| compound | space group | functional | remark | ΔE relative to Immm [meV/atom] |
|---|---|---|---|---|
| N | #194 | r²SCAN+D3(BJ) | - | 5.45 |
| Mo₃Ti | #123 | PET-OMAD-S (machine-learned potential) | - | 36.80 |
| CaO₂ | #15 | RPA@r²SCAN | - | -15.21 |
| RuTi₃ | #225 | rVV10 | doubtful | 115.5 |